According to r2SCAN, the (11-20) surface of rhombohedral Ru4Te7Se in R3 (remark: may be polar) has a γ_surf of 1.1 J/m².
At the r2SCAN level, the (011) surface of Na2AlTaO5 in Cc shows a γ_surf of 1.2 J/m².
At the r²SCAN+rVV10 level, the (1 1 0) surface of tetragonal Bi4Ti in P4/mcc shows a γ_surf of 0.4 J/m².
According to r2SCAN, the (114) surface of PdAgAu in I41/amd has a γ_surf of 1.2 J/m².
According to r2SCAN, the (210) surface of ZnS2 in Pa-3 has a γ_surf of 0.4 J/m².
According to r2SCAN, the (1 0 2) surface of chalcopyrite CaGeN2 has a γ_surf of 1.6 J/m².
According to r2SCAN, the (1 0 -1) surface of monoclinic yttrium titanium tantalum oxide in P2_1/c has a γ_surf of 1.3 J/m².
At the r2SCAN level, the (10-14) surface of rhombohedral InYN2 in R-3m shows a γ_surf of 1.0 J/m².
At the r2SCAN level, the (2 1 0) surface of tetragonal PtCs8 in I4/m shows a γ_surf of 0.1 J/m².
According to r²SCAN+rVV10, the (103) surface of KBeAlAsP in Imm2 (remark: may be polar) has a γ_surf of 0.6 J/m².
At the r2SCAN level, the (1 0 1) surface of monoclinic GaAgSi2As2P2 in C2 (remark: may be polar) shows a γ_surf of 0.7 J/m².
According to r²SCAN+U, the (1 0 0) surface of monoclinic K5CuO4 in Cc (remark: may be polar) has a γ_surf of 0.4 J/m².